Calculated properties

Q: What does r2SCAN+rVV10 with dielectric-dependent hybrid r2SCAN band edges give for the CdSe(100) [F-43m]/AlInAs2(001) [P-4m2] [zincblende (100)] heterojunction, lattice match 4 (remark: not checked against measurements)?
A: The VBO (film relative to the substrate) is -0.65 eV and the CBO (film relative to the substrate) is -0.49 eV.

Task: estimate the r2SCAN+rVV10 result for the Zn2SnO4(011) [Imma] [spinel (111)]/K3As(10-10) [P63/mmc] interface.
Answer: ideal work of separation (W_sep) 1.44 J m-2, shortest interatomic distance across the interface 2.50 Å and dipole-induced potential shift at the interface 2.34 eV

Task: estimate the a dielectric-dependent hybrid + SOC result for La0.5Y0.5ScO3/Na0.5Ag0.5NbO3 on a (001) Na0.5Ag0.5NbO3 substrate (remark: this method failed a lab check: barrier for electrons).
Answer: CBO (second layer relative to the first layer) -3.272 eV

Q: What does r2SCAN+rVV10 give for the ZnSnO3(11-20) [R3c]/Ga2Se3(010) [Cc] interface?
A: The ideal work of separation (W_sep) is 0.99 J m-2, the shortest interatomic distance across the interface is 1.85 Å and the dipole-induced potential shift at the interface is 0.27 eV.

Q: What does r2SCAN+rVV10 with HSE06 band edges give for the Zn2PN3(100) [Cmc21]/Ca3BN3(110) [P4/mmm] heterojunction?
A: The VBO (film relative to the substrate) is -1.16 eV and the CBO (film relative to the substrate) is 1.76 eV.

Q: What does a dielectric-dependent hybrid + SOC give for Ba0.5Ca0.5Zr0.75Sn0.25O3/LaScO3 on a (001) LaInO3 substrate?
A: The VBO (first layer relative to the second layer) is -0.603 eV, the calculated band gap E_g of the first layer is 6.037 eV and the calculated band gap E_g of the second layer is 6.049 eV.

Q: What does r2SCAN+rVV10 give for the AlInP2(112) [P-4m2] [zincblende (110)]/Ge(110) [Fd-3m] heterojunction, lattice match 2 (remark: not checked against measurements)?
A: The VBO (film relative to the substrate) is -1.12 eV and the CBO (film relative to the substrate) is 0.32 eV.

Task: estimate the r2SCAN+rVV10 result for a Ce(111) coating on Ta2C(01−12).
Answer: separation work 3.27 J m-2, work of adhesion W_ad (at most 2γ_metal) 2.87 J m-2, Young–Dupré contact angle 0 ° and interlayer distance at the interface 2.11 Å